Computed values

At the Slack's formula on r2SCAN's elastic constants level, Ca2BN2(N3) (space group C2/m) shows a Slack-model lattice thermal conductivity κL at 300 K of 0.7 W/(m·K).
According to Slack's formula on r2SCAN+rVV10's elastic constants, HeK2SiF6 (space group Fm-3m) has a Slack-model lattice thermal conductivity κL at 300 K of 1.0 W/(m·K).
At the Slack's formula on r2SCAN's elastic constants level, O₄S₂Zr₃ (space group No. 139) shows a Slack-model lattice thermal conductivity κL at 300 K of 20.4 W/(m·K).
At the Slack's formula on r2SCAN's elastic constants level, cubic double perovskite Ba₂O₆ScTa shows a Slack-model lattice thermal conductivity κL at 300 K of 22.5 W/(m·K).
According to Slack's formula on PBEsol's elastic constants, Li₂NaP₂Y (space group No. 164) has a Slack-model lattice thermal conductivity κL at 300 K of 28.6 W/(m·K).
According to Slack's formula on r2SCAN's elastic constants, GdLaO₃ (space group No. 156) has a Slack-model lattice thermal conductivity κL at 300 K of 3.3 W/(m·K).
At the Slack's formula on r2SCAN+rVV10's elastic constants level, Rb3(OH)3·2H2O (space group Pm) shows a Slack-model lattice thermal conductivity κL at 300 K of 0.4 W/(m·K).
According to Slack's formula on r2SCAN+rVV10's elastic constants, Al₂AsO₆Rb (space group No. 162) has a Slack-model lattice thermal conductivity κL at 300 K of 2.4 W/(m·K).
At the Slack's formula on PBEsol's elastic constants level, NaO₄Pd₂ (space group No. 6) shows a Slack-model lattice thermal conductivity κL at 300 K of 2.0 W/(m·K).
At the Slack's formula on r2SCAN's elastic constants level, RbSn (space group No. 15) shows a Slack-model lattice thermal conductivity κL at 300 K of 0.3 W/(m·K).
According to Slack's formula on r2SCAN's elastic constants, Ba2SrY4O9 (space group R3) has a Slack-model lattice thermal conductivity κL at 300 K of 4.3 W/(m·K).
At the Slack's formula on r2SCAN's elastic constants level, half-Heusler TiPtGe (space group F-43m) shows a Slack-model lattice thermal conductivity κL at 300 K of 13.2 W/(m·K).
At the Slack's formula on r2SCAN's elastic constants level, Rb2OsO4 (space group P-62m) shows a Slack-model lattice thermal conductivity κL at 300 K of 2.4 W/(m·K).
At the Slack's formula on PBEsol's elastic constants level, Lu₂O₆RbTa (space group No. 4) shows a Slack-model lattice thermal conductivity κL at 300 K of 6.0 W/(m·K).
According to Slack's formula on r2SCAN's elastic constants, LaPbSe₆Tl (space group No. 108) has a Slack-model lattice thermal conductivity κL at 300 K of 0.9 W/(m·K).
According to Slack's formula on r2SCAN's elastic constants, O₄TcZn₂ (space group No. 44) has a Slack-model lattice thermal conductivity κL at 300 K of 3.7 W/(m·K).
According to Slack's formula on r2SCAN+rVV10's elastic constants, CdSe₄SnTl₂ (space group No. 121) has a Slack-model lattice thermal conductivity κL at 300 K of 1.3 W/(m·K).
At the Slack's formula on r2SCAN's elastic constants level, TlHgF2 (space group I4/mmm) shows a Slack-model lattice thermal conductivity κL at 300 K of 0.7 W/(m·K).
According to Slack's formula on r2SCAN+rVV10's elastic constants, Be₂O₇P₂ (space group No. 5) has a Slack-model lattice thermal conductivity κL at 300 K of 16.7 W/(m·K).
According to Slack's formula on r2SCAN+U's elastic constants, FeLiO₂ (space group No. 123) has a Slack-model lattice thermal conductivity κL at 300 K of 56.0 W/(m·K).
According to Slack's formula on r2SCAN+rVV10's elastic constants, Tl2PdSnS4 (space group I4/mcm) has a Slack-model lattice thermal conductivity κL at 300 K of 0.6 W/(m·K).
According to Slack's formula on r2SCAN's elastic constants, half-Heusler GeNiTi has a Slack-model lattice thermal conductivity κL at 300 K of 41.6 W/(m·K).
At the Slack's formula on r2SCAN+rVV10's elastic constants level, Al₂NbO₆Rb (space group No. 162) shows a Slack-model lattice thermal conductivity κL at 300 K of 0.6 W/(m·K).
At the Slack's formula on r2SCAN's elastic constants level, kesterite-type Cu₂S₄SiZn shows a Slack-model lattice thermal conductivity κL at 300 K of 5.3 W/(m·K).
At the Slack's formula on r2SCAN's elastic constants level, MgCN2 (space group R-3m) shows a Slack-model lattice thermal conductivity κL at 300 K of 2.4 W/(m·K).
At the Slack's formula on r2SCAN's elastic constants level, CaSnSr (space group No. 62) shows a Slack-model lattice thermal conductivity κL at 300 K of 3.8 W/(m·K).
At the Slack's formula on r2SCAN+rVV10's elastic constants level, C₂PtRb₂ (space group No. 164) shows a Slack-model lattice thermal conductivity κL at 300 K of 0.9 W/(m·K).
According to Slack's formula on r2SCAN's elastic constants, O₃S (space group No. 9) has a Slack-model lattice thermal conductivity κL at 300 K of 0.6 W/(m·K).
At the Slack's formula on r2SCAN's elastic constants level, B₂CaO₆V (space group No. 2) shows a Slack-model lattice thermal conductivity κL at 300 K of 7.1 W/(m·K).
According to Slack's formula on r2SCAN's elastic constants, Ce₃Np₂O₁₀ (space group No. 166) has a Slack-model lattice thermal conductivity κL at 300 K of 4.4 W/(m·K).
According to Slack's formula on r2SCAN's elastic constants, AsBePSi (space group No. 9) has a Slack-model lattice thermal conductivity κL at 300 K of 30.1 W/(m·K).
According to Slack's formula on r2SCAN+U's elastic constants, CoFeH₂O₄ (space group No. 14) has a Slack-model lattice thermal conductivity κL at 300 K of 18.7 W/(m·K).